Calculations on Y₄InC₂Bi (P6̄m2) with r2SCAN yield a dNN(Y–C) of 2.47 Å, a dNN(Y–Bi) of 3.35 Å and a dNN(Y–In) of 3.38 Å.
With r2SCAN, we obtain for Sc₂Zn₃Ge₃ (Pmmm) a smallest zinc–zinc separation d_min of 2.76 Å, a dNN(Sc–Ge) of 2.78 Å and a dNN(Zn–Ge) of 2.81 Å.
Calculations on Mn₄(C₂O₄)(PO₄)₂·2H₂O (P2₁/c) with r²SCAN+U+rVV10 yield a dNN(H–O) of 0.98 Å, a dNN(C–O) of 1.25 Å, a dNN(P–O) of 1.53 Å and a dNN(Mn–O) of 2.11 Å.
With r²SCAN+rVV10, we obtain for scheelite-type NH4ReO4 (I41/a) a dNN(N–H) of 1.03 Å and a dNN(Re–O) of 1.73 Å.
Calculations on Ca₅GaGe₂ (I4/mcm) with r2SCAN yield a smallest germanium–germanium separation d_min of 2.55 Å, a dNN(Ca–Ge) of 3.09 Å and a dNN(Ca–Ga) of 3.30 Å.
With r2SCAN, we obtain for Cs₂Ge₄O₇ (P3̄m1) a dNN(Ge–O) of 1.73 Å and a dNN(Cs–O) of 3.07 Å.
Calculations on Cs₄NaCa₃Br₁₂ (Im3̄m) with r²SCAN+rVV10 yield a dNN(Ca–Br) of 2.81 Å, a dNN(Na–Br) of 2.84 Å and a dNN(Cs–Br) of 3.99 Å.
Calculations on Sr₂Cu₂ZnAl (Ibam) with r2SCAN yield a dNN(Cu–Al) of 2.50 Å, a dNN(Cu–Zn) of 2.54 Å and a dNN(Sr–Cu) of 3.24 Å.
Calculations on Sc3MnZn2 (P4/mmm) with r2SCAN yield a dNN(Sc–Zn) of 2.89 Å and a dNN(Sc–Mn) of 2.91 Å.
Calculations on AgBeF₃ (C2/c) with r2SCAN yield a dNN(Be–F) of 1.51 Å and a dNN(Ag–F) of 2.42 Å.
Calculations on CdIn₂Se₂S₂ (C2) with r²SCAN+rVV10 yield a dNN(In–S) of 2.48 Å, a dNN(Cd–S) of 2.54 Å and a dNN(In–Se) of 2.59 Å.
Calculations on Sr2Cu4SnAs3 (P-4m2) with r2SCAN yield a dNN(Cu–As) of 2.41 Å, a dNN(Cu–Sn) of 2.62 Å and a dNN(Sr–As) of 3.24 Å.
Calculations on CaRhZn₁₁ (C2/m) with r2SCAN yield a dNN(Rh–Zn) of 2.54 Å, a smallest zinc–zinc separation d_min of 2.54 Å and a dNN(Ca–Zn) of 3.13 Å.
Calculations on In₂Se₃ (I4₁/amd) with r²SCAN+rVV10 yield a dNN(In–Se) of 2.60 Å.
With r²SCAN+rVV10, we obtain for GeSeCl₂ (Pnna) a dNN(Ge–Cl) of 2.14 Å and a dNN(Ge–Se) of 2.35 Å.
Calculations on YMnZn11 (C2/m) with r2SCAN yield a smallest zinc–zinc separation d_min of 2.55 Å, a dNN(Mn–Zn) of 2.56 Å and a dNN(Y–Zn) of 3.11 Å.